First-principles data

According to PET-OMAD-S (machine-learned potential), a (100)-oriented ordered TiSe₀.₅S₀.₅ surface (Imm2) (t_film = 8.4 Å) has a surface energy of 1.5 J/m². According to PBEsol, a (001)-oriented CsSeO₄ surface (I4₁/amd) (t_film = 7.3 Å) has a computed band gap of 0.0 eV.